Simulation summary

According to r²SCAN+rVV10, the ligand transfer F* + CH3COOH → CH3COO* + HF, which hands CH3COO to a top Zn atom (originally bonded to 4 F and 1 O) on F-terminated wurtzite ZnO(10-10) with 11.9 F/nm² (1.34 nm² cell) (remark: the surface is metastable, as it has a lower form) has a length of the new O-Zn bond in the product of 2.08 Å.